crystal & space group & system & functional & ΔE_RPA (top − best non-top site) for H adsorption [eV] \\
\hline
Ca2Pt2Sb & C2/c & (11-1) surface & the study of adsorption in the RPA (on RPBE's orbitals and structures) & -0.03 \\
MgPt5As & P4/mmm & (001) surface & the study of adsorption in the RPA (on RPBE's orbitals and structures) & 0.50 \\